Simulation summary

Al6GaInCo8 (space group Fmmm) was studied in BEEF-vdW (remark: doubtful: it includes the strain energy of another functional's geometry), where its formation energy from the elements equals -0.41 eV atom⁻¹. NbHf4C5 (space group I4/m) was studied in mBEEF (remark: doubtful: it includes the strain energy of another functional's geometry), where its formation energy from the elements equals -0.98 eV atom⁻¹. Within PBEsol, ZrMoSi (space group Pnma) is found to have a formation energy from the elements of -0.78 eV atom⁻¹. VCs3O2S2 (space group Imm2) was studied in HSE06 (remark: doubtful: it includes the strain energy of another functional's geometry), where its formation energy from the elements equals -1.75 eV atom⁻¹.